DFT results

- Ni substituting for Al at the Σ3 (112)[1-10] symmetric tilt grain boundary in CsCl-type RhAl, one solute atom per 0.87 nm²: GGA-PBEsol (remark: not checked against measurements) min E_seg vs. substitutional solute in bulk RhAl (E_seg < 0: segregation favored) -0.26 eV